Computed values

Task: estimate the vdW-DF3-opt1 result for CaBiO2Cl (010) [P2_1/m] (4.1 Å film) (remark: doubtful: it includes the strain energy of another functional's geometry).
Answer: surface energy 0.61 J/m²

Q: What does GGA-PBEsol give for RuIrS4 (ruthenium iridium sulfide) [P2_1/c]?
A: The longitudinal speed of sound in a polycrystal is 6.671 km/s, the transverse speed of sound in a polycrystal is 3.908 km/s and the elastic Debye temperature is 525.7 K.

Task: estimate the HISS result for intermetallic V3Cr [P4/mmm].
Answer: density of states within about 0.4 eV of the Fermi level 0.849 states/eV per atom

Task: estimate the HSE06 result for the (101) surface of Ag2Cu3 [I4/mmm] (8.2 Å film) (remark: doubtful: it includes the strain energy of another functional's geometry).
Answer: surface energy 1.19 J/m²

Task: estimate the r2SCAN+rVV10 result for a neutral oxygen vacancy (next to 1 Ni) in Ba2NiO4 (barium nickel oxide) [I4/mmm] (35-atom cell).
Answer: density of states within about 0.4 eV of the Fermi level 0.476 states/eV per atom

Q: What does HSE06 give for intermetallic Mg4IrPdIn2 (11-20) [P-6m2] (4.6 Å film)?
A: The work function is 3.67 eV.

Q: What does r²SCAN give for intermetallic LaPtAuGa2 (110) [P4/nmm] (6.6 Å film)?
A: The work function is 3.80 eV.

Task: estimate the DSH result for a neutral O vacancy (3-fold site) in Na4AuCoO5 [Cmcm] (44-atom cell) (remark: doubtful).
Answer: computed widest gap near the Fermi level 3.080 eV

Q: What does HSE06 give for an indium-for-terbium substitution in Ba2TbSbO6 [Fm-3m] (1 in 4)?
A: The computed gap between filled and empty levels is 3.199 eV, the net spin moment of the cell is 18 μB and the largest spin moment on one atom is 5.870 μB.

Task: estimate the HSE06 result for a lead-for-tungsten substitution (site 2 of 2) in Ti3Nb2W2N7 (titanium niobium tungsten nitride) [P3m1] (12.5% Pb).
Answer: density of states within about 0.4 eV of the Fermi level 0.272 states/eV per atom

Task: estimate the r²SCAN result for intermetallic CoNiCuAl (110) [F-43m] (7.9 Å film).
Answer: net moment 0.35 μB per atom

Q: What does GGA-PBEsol give for the (11-20) face of LuBiO2 (lutetium bismuth oxide) [R-3m] (6.8 Å film)?
A: The surface energy is 0.99 J/m².

Q: What does r²SCAN give for a neutral phosphorus vacancy (site 1 of 7) in In3GaAl3P7 (indium gallium aluminum phosphide) [Cm] (42-atom cell) (remark: doubtful)?
A: The net spin moment of the cell is 1 μB.

Task: estimate the r2SCAN+D3(BJ)-ATM result for Ge substituting for P in AgCuPS4 [I-4] (1 in 5).
Answer: density of states within about 0.4 eV of the Fermi level 0.575 states/eV per atom

Task: estimate the HSE06 result for CrMoF6 (chromium molybdenum fluoride) [R-3].
Answer: computed widest gap near the Fermi level 3.058 eV, computed gap between filled and empty levels 3.058 eV and largest spin moment on one atom 2.616 μB

Q: What does HSE06 give for the (11-20) surface of CsMgTlCl6 [P312] (9.9 Å film)?
A: The computed band gap is 3.18 eV.

Q: What does r2SCAN+rVV10 give for TiCr2Te5S [Cm] (remark: doubtful: it includes the strain energy of another functional's geometry)?
A: The energy of mixing from TiCr2Te6 and TiCr2S6 in the C2/m structure is -2.105 meV/atom.

Task: estimate the GGA-PBEsol result for intermetallic Ca5AuZn4 [P4/mmm].
Answer: density of states within about 0.2 eV of the Fermi level 0.670 states/eV per atom

Q: What does HSE06 give for Cd2HgS2Te (100) [I-4m2] (8.6 Å film)?
A: The ionization potential is 5.78 eV.

Q: What does optB88-vdW give for Ti5Se4 (titanium selenide) [I4/m]?
A: The density of states within about 0.4 eV of the Fermi level is 0.753 states/eV per atom.

Task: estimate the HSE06 result for CoSb2O6 [P-31m] (remark: not the ground state).
Answer: net moment 0.33 μB per atom

Task: estimate the HSE06 result for a beryllium-for-silicon substitution in SiO2 [P6_322] (1 in 12).
Answer: net spin moment of the cell 2 μB

Task: estimate the HSE06 result for Zr2Ge (zirconium germanide) [P31m].
Answer: density of states within about 0.4 eV of the Fermi level 0.487 states/eV per atom

Q: What does mBEEF give for a neutral hafnium vacancy (4-fold site) in intermetallic Hf5Pt3 [I4/mcm] (32-atom cell, Hf-rich) (remark: doubtful: it includes the strain energy of another functional's geometry)?
A: The defect formation energy is 2.24 eV.

Q: What does HSE12 give for Ba2GeNAs [P2_1/m]?
A: The computed smallest direct gap is 0.916 eV.

Task: estimate the HSE12 result for a cadmium-for-zinc substitution in ZnSnPAs [I2_12_12_1] (1 in 8).
Answer: computed widest gap near the Fermi level 1.357 eV and computed gap between filled and empty levels 1.357 eV

Task: estimate the MACE-MPA-0 (machine-learned potential) result for Ti3InS6 [R-3].
Answer: energy of formation -1.22 eV per atom

Task: estimate the GGA-PBEsol result for P substituting for Ge (site 5 of 5) in Ge5Si3C6 [Cm] (1 in 20) (remark: doubtful: it relaxed to a cell whose proportions differ from the given one's by over 8%).
Answer: substitution energy 0.15 eV

Task: estimate the r2SCAN-L result for a cobalt-for-magnesium substitution in MgBi2O6 (magnesium bismuth oxide) [P4_2/mnm] (1 in 4) (remark: doubtful).
Answer: net spin moment of the cell 0.209 μB and largest spin moment on one atom 0.270 μB

Task: estimate the HSE06 result for GeSiN2O [Pc].
Answer: computed widest gap near the Fermi level 4.779 eV and computed gap between filled and empty levels 4.779 eV

Q: What does HSE06 give for the (110) surface of Ba5Bi2O2 [C2/m] (10.3 Å film)?
A: The mean distance to the nearest neighbour is 2.707 Å, the distance between the film's outermost nuclei is 9.202 Å and the shortest distance between two atoms is 2.397 Å.

Task: estimate the GGA-PBEsol result for the (10-10) face of CoNiAs (cobalt nickel arsenide) [P-62m] (20.8 Å film).
Answer: surface energy 1.66 J/m²